interstitial hydrogen near the interface between amorphous ZrO2 and the underlying amorphous Al2O3, 0.6 Å inside a-Al2O3 from interface 1, coordinated by 1 O (q = +1) or by 1 Al and 1 Zr (q = -1) | r2SCAN meta-GGA (remark: one site in one model; a metastable level in HSE06; the H stays a proton, with its electrons on the stack's own atoms; the same calculation in HSE06 missed its lab check) | Fermi level above the amorphous ZrO2 VBM at which charge states +1 and 0 have equal formation energy: 3.83 eV | Fermi level above the amorphous ZrO2 VBM at which charge states 0 and -1 have equal formation energy: 2.21 eV